DFT results

Task: estimate the PET-MAD-S 1.6 (machine-learned potential) result for SiGe (Cmc21).
Answer: enthalpy of mixing ΔH_mix with respect to pure P63/mmc silicon and P63/mmc germanium 9.402 meV per atom